DFT results

Crystal & Symmetry & Case & Functional & Remark & Result \\
\hline
Ni$_2$Pt$_3$ & C2/m, no. 12 & keeping the Rh$_3$Ni$_2$ lattice & r2SCAN & - & mean distance to the nearest neighbour 2.547 Å; mean distance from the Pt site to its 12 nearest neighbours 2.610 Å \\
PtAsO2F6 & Cmmm & - & r2SCAN+D3(BJ) & doubtful: two programs disagree under rVV10 & mean distance to the nearest neighbour 1.809 Å; mean distance from the As site to its 2 nearest neighbours 1.589 Å \\
Al$_2$ZnAgY & I4mm, no. 107 & keeping the YCuZnAl$_2$ lattice & r2SCAN & - & mean distance to the nearest neighbour 2.578 Å; mean distance from the Ag site to its 5 nearest neighbours 2.495 Å \\
Pb$_3$ZrSr$_4$O$_{12}$ & P-1, no. 2 & biaxially strained by +1.6% in the (010) plane, cell otherwise fixed & r2SCAN & - & mean distance to the nearest neighbour 2.228 Å; shortest distance from Sr to its first shell of neighbours 2.528 Å; longest distance from Sr to its first shell of neighbours 3.025 Å \\